First-principles data

With HSE06 on r²SCAN geometries, we obtain for a Zn atom (bonded to 5 O; 2.44 Å from the defect) at interstitial H (charge -1; as a hydroxyl; nearest metals Ga at 2.3 Å, Ga at 2.4 Å, Zn at 2.4 Å, In at 2.6 Å and Zn at 2.7 Å) in am-InGaZnO4 (remark: such values missed their lab check; a learned potential made the glass; it may ionize in a larger cell; metals trap two of the electrons, and in HSE06 such forms are almost never as stable as charge +1; includes a lasting rearrangement of the glass) a zinc-67 quadrupolar coupling C_Q of 21.7 MHz. Calculations on a Zn atom (bonded to 4 O; 3.69 Å from the defect) at interstitial H (charge +1; as a hydroxyl; nearest metals Zn at 2.6 Å, Ga at 2.7 Å, Zn at 2.8 Å, Zn at 2.8 Å and In at 2.9 Å) in amorphous In-Ga-Zn oxide (In:Ga:Zn = 5:1:6) with HSE06 on r²SCAN geometries (remark: such values missed their lab check; a learned potential made the glass) yield a zinc-67 quadrupolar coupling C_Q of 35.2 MHz. Calculations on a Zn atom (bonded to 4 O; 3.17 Å from the defect) at interstitial H (charge +1; as a hydroxyl; nearest metals Zn at 2.4 Å, Zn at 2.5 Å, Zn at 2.6 Å, Zn at 2.8 Å and Zn at 2.9 Å) in amorphous In-Ga-Zn oxide (In:Ga:Zn = 1:3:6) with LAK on r²SCAN geometries (remark: such values missed their lab check; a learned potential made the glass; includes a lasting rearrangement of the glass) yield a zinc-67 quadrupolar coupling C_Q of 32.3 MHz.